Calculated properties

Crystal, Symmetry, Functional, Remark, Enthalpy of mixing ΔH_mix from the C222 end members HfZr₂TiO₈ and HfZr₂TiS₈ [meV/atom]
HfZr2TiS6O2, C2, SCAN, doubtful: it includes the strain energy of another functional's geometry, 214.6